compound & symmetry & case & method & remark & result \\
\hline
hydroxylated ZrO$_2$($\bar{1}$11) in the monoclinic phase, with 4.5 bridging OH/nm² & - & reaction O-[C3H9Si]* + MoO2Cl2 → O-MoO2Cl* + [C3H9Si]Cl at a full inhibitor layer of (dimethylamino)trimethylsilane (bound by SiMe3(NMe2) + H* → SiC3H9* + C2H7N; 3.0 per nm²), 1.33 nm² cell, gas at 10 Pa & transition-state theory on optB88-vdW//r²SCAN+rVV10 & not checked against measurements; from a constrained structure, not a true saddle; the top may be a constrained point on the way into the layer; with estimated vibrations & log10 of the net rate per site in s⁻¹, ignoring competing reactions (250 °C) -8.7; log10 of the net rate per site in s⁻¹, ignoring competing reactions (400 °C) -7.1; log10 of the net rate per site in s⁻¹, ignoring competing reactions (550 °C) -6.0 \\
Ta(NtBu)(NEt2)3 adsorbed on bare monoclinic HfO2(-111) & - & coverage 0.57 per nm², intact & r²SCAN+rVV10 & - & net Bader charge on the adsorbate 0.07 e; vacuum level shift on adsorption -0.75 eV \\
aqueous conversion of [Cu(C2H3N)(H2O)3]⁺ (distorted tetrahedral, singlet, ligand bound by 1 N) to [Cu(C2H3N)(H2O)]⁺ (linear, singlet, ligand bound by 1 N) & - & balanced by liquid water; ligand, in any protonation state: acetonitrile & PBE0-D3(BJ)/SMD//B3LYP-D4 with no outer waters & not checked against measurements & standard Gibbs energy change at 25 °C -2.1 kJ/mol \\
HfCp(NMe2)3 adsorbed on bare bixbyite Y2O3(111) & - & coverage 0.52 per nm², intact & HSE06-D3//r²SCAN+rVV10 & not checked against measurements & adsorption energy (negative if bound) -3.18 eV \\
gas-phase dissociative electron attachment e⁻ + SiMe(NH2)2 → SiMe(NH2) + NH2⁻ & - & - & CCSD(T)//ωB97X-D3(BJ) & not checked against measurements & thermochemical threshold energy at 0 K 2.03 eV \\
amorphous In-Ga-Zn oxide (In:Ga:Zn = 10:1:1) & - & In atom (bonded to 5 O at 2.07 to 2.28 Å) (the higher in coupling of 2 such), defect-free, quenched sample 1 & r2SCAN & such values missed their lab check, which had only other elements; a learned potential made the glass & quadrupole coupling C_Q of ¹¹⁵In 227 MHz; field-gradient asymmetry η 0.20 \\
amorphous indium gallium zinc oxide with an atomic ratio of In:Ga:Zn = 3:1:2 & - & O atom (bonded to 3 In; 3.39 Å from the defect) at an O vacancy holding one H (charge -1; as H on metal; the missing O was bonded to 4 In; nearest metals In at 1.9 Å, In at 2.0 Å, In at 2.3 Å, In at 2.3 Å and Ga at 3.5 Å) & HSE06 on r²SCAN geometries & such values missed their lab check; a learned potential made the glass; metals trap two of the electrons, and in HSE06 such forms are almost never as stable as charge +1 & quadrupole coupling C_Q of ¹⁷O 6.18 MHz \\
zinc-blende SiGe & F-43m & Mn on Si's site, an ordered alloy, in its lowest form at each charge & HSE06 & not checked against measurements & lowest principal value of the elastic dipole (positive if it expands the crystal) (charge 0) 0.8 eV; middle principal value of the elastic dipole (positive if it expands the crystal) (charge 0) 1.5 eV; highest principal value of the elastic dipole (positive if it expands the crystal) (charge 0) 8.8 eV \\
amorphous In-Ga-Zn oxide (In:Ga:Zn = 1:1:4) & - & O atom (bonded to 1 In, 1 Ga and 1 Zn; 2.89 Å from the defect) at an O vacancy (charge 0; the missing O was bonded to 2 Ga and 1 Zn; nearest metals Ga at 1.4 Å, Ga at 1.6 Å, Zn at 1.7 Å, Ga at 3.1 Å and Ga at 3.5 Å) & LAK on r²SCAN geometries & such values missed their lab check; a learned potential made the glass; the sign means little, as η is near 1 & quadrupole coupling C_Q of ¹⁷O -3.07 MHz \\
CH$_3$Cl* on Si/Ti-terminated Ti$_5$Si$_3$(0001) & - & - & RPBE//rev-vdW-DF2 & the same calculation in rev-vdW-DF2 missed its lab check; the program warned about an electronic state; some starts fell apart, so it may be short-lived & adsorption energy (negative if bound) -0.20 eV; formation energy (against CH4(g), HCl(g) and H2(g)) 0.74 eV \\
coherently strained Ti on Mo(110) & - & - & r²SCAN+rVV10 & - & lower principal misfit strain (positive if stretched) (against its own hcp (0001)) -12.3 %; higher principal misfit strain (positive if stretched) (against its own hcp (0001)) 7.4 %; biaxial misfit strain (positive if stretched) (against bcc (110) at the same volume per atom) -3.3 % \\
NH3 adsorbed on Ge(100)-(2×1), with one OH and one H on each dimer, and every OH on the same side of the row & - & coverage 0.78 per nm², intact & ωB97M-V//r²SCAN+rVV10 & not checked against measurements & adsorption energy (negative if bound) -0.60 eV \\